Computed values

Compound; Symmetry; Case; Theory; Mean outward displacement of first-shell atoms from the defect site [Å]; Displacement d_max of the most displaced host atom [Å]
WRu3O8; P2/m; neutral vacancy on the oxygen sublattice (V_O) (site 2 of 4), 24-atom simulation cell; PBE; -0.116; 0.150
Ti4C3N; R-3m; neutral N vacancy, 32-atom cell; PBE; 0.060; 0.063
WReO6; P4/mmm; neutral vacancy on the rhenium sublattice (V_Re), 32-atom simulation cell; PBEsol; 0.055; 0.218
4H-SiC; P63mc; neutral C vacancy (site 1 of 2), 72-atom cell; r2SCAN; -0.011; 0.042
In6PAs5; C222; neutral phosphorus antisite on the indium site (P_In) (next to 3 As and 1 P), 24-atom simulation cell; LDA; -0.138; 0.192
Ta2Mo2CN3; P3m1; neutral vacancy on the molybdenum sublattice (V_Mo) (site 1 of 2), 32-atom simulation cell; PBEsol; 0.083; 0.177
Li3In; I4/mmm; neutral vacancy on the indium sublattice (V_In), 32-atom simulation cell; r2SCAN; 0.028; 0.097
InScO3; R32; neutral scandium antisite on the indium site (Sc_In), 40-atom simulation cell; PBE; -0.055; 0.074
CdZn4Se5; Cm; neutral vacancy on the selenium sublattice (V_Se) (site 4 of 5), 30-atom simulation cell; PBEsol; -0.284; 0.668
Ta3Al5; P4/mmm; neutral vacancy on the aluminum sublattice (V_Al) (next to 8 Al and 4 Ta), 32-atom simulation cell; r2SCAN; -0.023; 0.058
LuNi2Si2; I4/mmm; neutral lutetium antisite on the nickel site (Lu_Ni), -1% biaxial strain in the (001) plane, 25-atom supercell; PBEsol; 0.261; 0.269
MgY2Ge2; P4/mbm; neutral Y vacancy, 30-atom cell; PBEsol; -0.028; 0.095
In2Ga4As5Sb; P3m1; neutral In vacancy (next to 4 As), 36-atom cell; r2SCAN; -0.338; 0.418
rutile SnO2; P42/mnm; neutral O vacancy, 24-atom cell; PBE; -0.046; 0.075
Ge3Si; Cm; neutral vacancy on the germanium sublattice (V_Ge) (site 8 of 9), 36-atom simulation cell; PBEsol; -0.298; 0.362
BaPd2As2; P2/m; neutral vacancy on the barium sublattice (V_Ba), 30-atom simulation cell; PBEsol; -0.014; 0.077
Au5Cd8; I-43m; neutral vacancy on the cadmium sublattice (V_Cd) (11-fold site), 26-atom simulation cell; r2SCAN; -0.148; 0.512
Si3GeSn2; P3m1; neutral vacancy on the tin sublattice (V_Sn) (site 2 of 2), 24-atom simulation cell; r2SCAN; -0.468; 0.567
WMoO6; P4mm; neutral O vacancy (next to 1 W), under -1.5% of biaxial strain in the (001) plane, 32-atom cell; PBE; 0.598; 0.598
TaWS3Se; P3m1; neutral vacancy on the tungsten sublattice (V_W), 24-atom simulation cell; r2SCAN+D3(BJ); 0.026; 0.145
InGaAl2O6; R3; neutral indium antisite on the gallium site (In_Ga), 40-atom simulation cell; PBEsol; 0.105; 0.149
Si3C; P-4m2; neutral vacancy on the silicon sublattice (V_Si) (next to 4 Si), 32-atom simulation cell; r2SCAN; -0.231; 0.424
In2Ga3As5; Cm; neutral indium antisite on the gallium site (In_Ga) (site 3 of 3), 40-atom simulation cell; PBEsol; 0.122; 0.158
In3Ga2P4As; Cm; neutral As-on-P antisite (site 4 of 4), 30-atom cell; PBEsol; 0.065; 0.066